Computed values

Compound; Case; Method; Remark; Result
amorphous SiO2 bearing F, in a rearranged configuration; one impact of a neutral 25 eV Xe atom, normal incidence, impact parameters 0.56 Å to F (1.4 Å deep) and 0.92 Å to Si (2.3 Å deep), slab at 0 K, depth measured from the topmost host atom, positive inward; r2SCAN molecular dynamics; "one trajectory, not a mean; a learned potential made the glass"; "distance between the projectile and the closest atom at time 1.3 fs 3.60 Å; distance between the projectile and the closest atom at time 11.6 fs 2.98 Å; distance between the projectile and the closest atom at time 22.4 fs 2.39 Å; distance between the projectile and the closest atom at time 33.9 fs 2.05 Å; distance between the projectile and the closest atom at time 47.1 fs 2.29 Å; distance between the projectile and the closest atom at time 63.3 fs 2.14 Å"
restructured bare β-Si3N4(0001) surface; one impact of a neutral 25 eV C atom, normal incidence, impact parameters 1.78 Å to N (0.8 Å deep) and 0.46 Å to Si (1.9 Å deep), slab at 0 K, depth measured from the topmost host atom, positive inward; r2SCAN molecular dynamics; one trajectory, not a mean; "distance between the projectile and the closest atom at time 0.4 fs 3.10 Å; distance between the projectile and the closest atom at time 3.6 fs 2.60 Å; distance between the projectile and the closest atom at time 6.7 fs 2.18 Å; distance between the projectile and the closest atom at time 9.8 fs 1.79 Å; distance between the projectile and the closest atom at time 13.4 fs 1.20 Å; distance between the projectile and the closest atom at time 14.5 fs 1.18 Å"
monolayer hexagonal BN (h-BN), freestanding; one impact of a neutral 25 eV Ar atom, incident along the normal, aimed at a point 0.1 Å from the middle of the widest gap between the top atoms, on a line that passes 1.35 Å from N at the top and 1.38 Å from B at the top, slab at 0 K, depths below the host's highest atom, negative above it; r2SCAN molecular dynamics; one trajectory, not a mean; "distance between the projectile and the closest atom at time 1.2 fs 3.49 Å; distance between the projectile and the closest atom at time 7.1 fs 2.90 Å; distance between the projectile and the closest atom at time 13 fs 2.37 Å; distance between the projectile and the closest atom at time 20.6 fs 1.93 Å; distance between the projectile and the closest atom at time 22 fs 1.89 Å; distance between the projectile and the closest atom at time 49.1 fs 2.58 Å"
p(2×2)-reconstructed Si(100) (initially bare, buckled dimers) after an uptake of 10.2 Cl atoms nm⁻²; one impact of a neutral 25 eV Kr atom, normal incidence, b = 1.55 Å and 1.81 Å to Cl atoms at 0.7 Å and 1.9 Å below the top respectively, Ts = 0 K, depth counted from the highest atom of the host, positive below; r2SCAN molecular dynamics; one trajectory, not a mean; "distance between the projectile and the closest atom at time 1.3 fs 3.83 Å; distance between the projectile and the closest atom at time 9.8 fs 3.25 Å; distance between the projectile and the closest atom at time 18.4 fs 2.70 Å; distance between the projectile and the closest atom at time 27.2 fs 2.27 Å; distance between the projectile and the closest atom at time 34.7 fs 2.12 Å; distance between the projectile and the closest atom at time 36.7 fs 2.13 Å"
initially bare TiN(100), after adding 8.4 Cl per nm²; one impact of a neutral 25 eV Ar atom, incident along the normal, on a line that passes 1.36 Å from Cl 2.2 Å above the top and 1.01 Å from N 0.3 Å below the top, slab at 0 K, depths below the host's highest atom, negative above it; r2SCAN molecular dynamics; one trajectory, not a mean; distance between the projectile and the closest atom at time 192.8 fs 4.01 Å
Cl/Si0.5Ge0.5(100)-(2×1) at a coverage of 1 Cl per dimer atom; one impact of a neutral 25 eV Xe atom, θ = 0°, impact point 0.1 Å from the uppermost Si atom, impact parameter 0.64 Å to an Cl at +1.9 Å and 0.10 Å to an Si at 0 Å relative to the top, Ts = 0 K, depth positive below the highest host atom, negative above; r2SCAN molecular dynamics; one trajectory, not a mean; "distance between the projectile and the closest atom at time 1.3 fs 4.08 Å; distance between the projectile and the closest atom at time 11.6 fs 3.46 Å; distance between the projectile and the closest atom at time 22.3 fs 2.84 Å; distance between the projectile and the closest atom at time 33.4 fs 2.30 Å; distance between the projectile and the closest atom at time 43.3 fs 2.11 Å; distance between the projectile and the closest atom at time 46.2 fs 2.14 Å"